First-principles data

r2SCAN+rVV10 run on freestanding β-phase ZrNCl monolayer with one Zr atom replaced by Re (remark: depends on the cell's size; such values missed their lab check) finished: transition level above valence band (+1/0) = 1.77 eV, transition level below conduction band (+1/0) = 0.42 eV, transition level relative to the vacuum level (+1/0) = -5.18 eV, transition level above valence band (0/-1) = 2.30 eV, transition level below conduction band (0/-1) = -0.11 eV, transition level relative to the vacuum level (0/-1) = -4.64 eV
DFT-HSE06 run on β-silicon nitride in P6_3/m, interstitial Rh, M_tot = 1 μ_B at q = +2, M_tot = 2 μ_B at q = +1 finished: transition level above valence band (+2/+1) = 0.58 eV, transition level below conduction band (+2/+1) = 5.19 eV
DD-r2SCAN run on monoclinic hafnia, Os substituting for Hf, M_tot = 1 μ_B at q = -3, M_tot = 0 μ_B at q = -4, metastable state at q = -3 (remark: one charge is never the lowest (negative U)) finished: transition level above valence band (-3/-4) = 4.83 eV, transition level below conduction band (-3/-4) = 1.75 eV
rev-vdW-DF2 run on adatom of O on free-standing monolayer MoS2 (2H) under 2% biaxial compression (remark: such values missed their lab check) finished: transition level above valence band (0/-1) = 2.08 eV, transition level below conduction band (0/-1) = -0.27 eV, transition level relative to the vacuum level (0/-1) = -3.98 eV
DFT-HSE06 run on InGaZnO4 (IGZO) in P2/m, native O interstitial adjacent to interstitial H, ordered cations, spin moment of 0 μB in the +1 charge state and 1 μB in the 0 charge state, with the +1 state in a metastable geometry (remark: one charge is never the lowest (negative U)) finished: transition level above valence band (+1/0) = 2.36 eV, transition level below conduction band (+1/0) = 0.66 eV
DFT-HSE06 run on cubic Y2O3 in Ia-3, interstitial N (remark: a lower state may be missing; the host's gap may be too narrow; this method missed its lab check) finished: transition level above valence band (+3/+2) = 0.76 eV, transition level below conduction band (+3/+2) = 4.90 eV, transition level above valence band (+2/0) = 2.01 eV, transition level below conduction band (+2/0) = 3.65 eV, transition level above valence band (0/-1) = 3.00 eV, transition level below conduction band (0/-1) = 2.66 eV
DFT-r2SCAN run on InP (indium phosphide), In vacancy adjacent to O substituting for P, most stable geometry for each charge state finished: transition level above valence band (-1/-2) = 0.46 eV, pressure coefficient of the transition level's height above the valence band (-1/-2) = -23 meV/GPa, pressure coefficient of the transition level's depth below the conduction band (-1/-2) = 109 meV/GPa
DD-RSH-CAM run on ZrO2 (zirconium dioxide) in P4_2/nmc, B substituting for Zr (remark: this method missed its lab check) finished: transition level above valence band (+3/-1) = 2.33 eV, transition level below conduction band (+3/-1) = 4.33 eV
rev-vdW-DF2 run on Si on an outer site of N in free-standing monolayer MoSi2N4 (remark: a shallow level, mostly set by the cell's size; depends on the cell's size; such values missed their lab check) finished: transition level above valence band (0/-1) = 0.37 eV, transition level below conduction band (0/-1) = 1.40 eV, transition level relative to the vacuum level (0/-1) = -5.21 eV
DFT-HSE06 run on CdI2-type hafnium disulfide, interstitial F (remark: a lower state may be missing; this method missed its lab check) finished: transition level above valence band (+1/-1) = 0.63 eV, transition level below conduction band (+1/-1) = 1.20 eV
rev-vdW-DF2 run on substitutional I on the S site in freestanding 1T-SnS2 monolayer (remark: a carrier spreads over the cell; such values missed their lab check) finished: transition level above valence band (+1/0) = 1.08 eV, transition level below conduction band (+1/0) = 0.41 eV, transition level relative to the vacuum level (+1/0) = -5.87 eV
r2SCAN+rVV10 run on O on an outer site of N in free-standing monolayer WSi2N4 (remark: one charge is never the lowest in HSE06 (negative U); such values missed their lab check) finished: transition level above valence band (+1/0) = 1.74 eV, transition level below conduction band (+1/0) = 0.51 eV, transition level relative to the vacuum level (+1/0) = -3.48 eV, transition level above valence band (0/-1) = 1.66 eV, transition level below conduction band (0/-1) = 0.58 eV, transition level relative to the vacuum level (0/-1) = -3.56 eV
G0W0 from r2SCAN + r2SCAN+rVV10 relaxation energies run on hexagonal boron nitride, interstitial Ni (remark: a lower state may be missing; less sure for a partly filled d or f shell; a charge may not be stable; the host's gap may be too narrow; not converged with the cell's size; not checked against measurements) finished: transition level above valence band (0/-2) = 5.73 eV
DFT-HSE06 run on 4H-silicon carbide, Bi substituting for C, Wyckoff 2b site, 4-fold coordinated by Si, mean neighbour distance 1.88 Å (remark: a less sure level; spin-orbit coupling matters here, and is left out; a charge may not be stable; the host's gap may be too narrow; this method missed its lab check) finished: transition level above valence band (+2/+1) = 0.05 eV, transition level below conduction band (+2/+1) = 3.08 eV
DFT-HSE06 run on 2H-molybdenum diselenide, interstitial H (remark: not checked against measurements) finished: transition level above valence band (+1/0) = 0.92 eV, transition level below conduction band (+1/0) = 0.49 eV
r2SCAN with HSE06 band edges run on corundum-type gallium(III) oxide, interstitial N (remark: a lower state may be missing; an unsure finite-size correction; the host's gap may be too narrow) finished: transition level above valence band (+5/+3) = 1.27 eV, transition level below conduction band (+5/+3) = 3.37 eV, transition level above valence band (+3/+1) = 2.21 eV, transition level below conduction band (+3/+1) = 2.43 eV
G0W0 from r2SCAN + r2SCAN relaxation energies run on cubic diamond (carbon), interstitial Pd (remark: a lower state may be missing; not converged with the cell's size; less sure for a partly filled d or f shell; the host's gap may be too narrow; a doubtful quasiparticle; not checked against measurements) finished: transition level above valence band (-1/-2) = 5.22 eV
r2SCAN with HSE06 band edges + a polaron self-interaction correction run on LiNbO3-type lithium tantalate, H substituting for O (remark: the host's gap is unsure; this method missed its lab check) finished: transition level above valence band (+1/0) = 4.74 eV, transition level below conduction band (+1/0) = 0.70 eV
HISS run on GaN (gallium nitride), Zn substituting for Ga, M_tot = 1 μ_B at q = 0, M_tot = 0 μ_B at q = -1 (remark: this method missed its lab check) finished: transition level above valence band (0/-1) = 0.65 eV, transition level below conduction band (0/-1) = 3.41 eV [measured: GaN (P63mc): defect level above the valence band = 1.02 eV (for Zn, acceptor, one of five Zn levels); GaN (wurtzite, P63mc): defect level above the valence band = 340 meV (for Zn, acceptor, Ga site, approximate)]
DFT-HSE06 run on tungstenite (tungsten disulfide) in P6_3/mmc, Ba substituting for W (remark: not converged with the cell's size) finished: transition level above valence band (0/-1) = 0.34 eV, transition level below conduction band (0/-1) = 1.25 eV, transition level above valence band (-1/-2) = 1.17 eV, transition level below conduction band (-1/-2) = 0.42 eV
G0W0 from r2SCAN + r2SCAN+rVV10 relaxation energies run on 2H-tungsten diselenide, Ge substituting for W (remark: a lower state may be missing; a doubtful quasiparticle; not converged with the cell's size; not checked against measurements) finished: transition level above valence band (+1/0) = 0.13 eV
DD-RSH-CAM + a hydrogenic model with r2SCAN's band mass run on zinc-blende GaSb in F-43m, C on Sb's site (remark: an unsure finite-size correction; spin-orbit coupling matters here, and is left out; this method missed its lab check) finished: transition level above valence band (0/-1) = 0.02 eV, transition level below conduction band (0/-1) = 1.00 eV
dielectric-dependent range-separated hybrid r2SCAN run on Te_W point defect in suspended monolayer 2H-WTe2 (remark: such values missed their lab check) finished: transition level above valence band (+1/0) = 0.34 eV, transition level below conduction band (+1/0) = 1.56 eV, transition level relative to the vacuum level (+1/0) = -4.86 eV, transition level above valence band (0/-1) = 1.12 eV, transition level below conduction band (0/-1) = 0.78 eV, transition level relative to the vacuum level (0/-1) = -4.08 eV
HISS run on α-quartz silica, Cr substituting for Si, M_tot = 2 μ_B at q = 0, M_tot = 3 μ_B at q = -1 (remark: this method missed its lab check) finished: transition level above valence band (0/-1) = 5.00 eV, transition level below conduction band (0/-1) = 3.98 eV